| Formula | Symmetry | Case | Functional | Remark | Result |
|---|---|---|---|---|---|
| monoclinic yttrium diselenide | P2₁/c, No. 14 | n-type carriers | r²SCAN + SOC | The undoped crystal's own electrons and holes change the coefficient by 10 μV/K or more up to 10¹⁸ per cm³ at 300 K, up to 10¹⁹ at 600 K and up to 10²⁰ at 900 K, and the second set's often at heavier doping and lower temperature too. Those values, of which some even have their sign reversed, hang on the gap, and on giving electrons and holes the same relaxation time. r2SCAN usually makes a gap too narrow. HSE06 gives these bands a gap of 0.54 eV | Seebeck coefficient S at T = 900 K and doping concentration 1e+18 cm⁻³ 183 uV/K; Seebeck coefficient S at T = 900 K and doping concentration 1e+19 cm⁻³ 105 uV/K; Seebeck coefficient S at T = 900 K and doping concentration 1e+20 cm⁻³ -130 uV/K; Seebeck coefficient S at T = 900 K and doping concentration 1e+21 cm⁻³ -99 uV/K |
| SrBiO2Cl | Cmcm | at 300 K | r2SCAN | - | phonon thermal conductivity (κph) 3.0 W/mK; phonon thermal conductivity of the isotopically pure crystal 3.1 W/mK; lattice thermal conductivity including grain-boundary scattering (100 nm grains) 2.6 W/mK; lattice component of thermal diffusivity 1.7 mm²/s; volumetric heat capacity at constant volume 1.81 MJ/(m³ K); anharmonic linewidth/frequency (heat-capacity-weighted, %) 3.0 |